Simulation summary

Compound  Space group  Method  Result
BaNiAs  #194  r²SCAN + SOC  magnetic anisotropy energy density 0.13 MJ/m³; magnetocrystalline anisotropy energy 0.057 meV per magnetic atom
V₃TeBr₄Cl₃  #1  r²SCAN+U+rVV10  Br 4p orbital occupancy per atom 5.4; band center ε_4p − E_VBM of occupied Br states -2.84 eV; Cl 3p orbital occupancy per atom 5.4; band center ε_3p − E_VBM of occupied Cl states -3.52 eV